Simulation summary

crystal  space group  functional  spin moment of Yb [μB]
rhombohedral NaYbS₂  R-3m  B3LYP  0.94
zircon-type ytterbium orthovanadate  -  HSE06+D3  0.99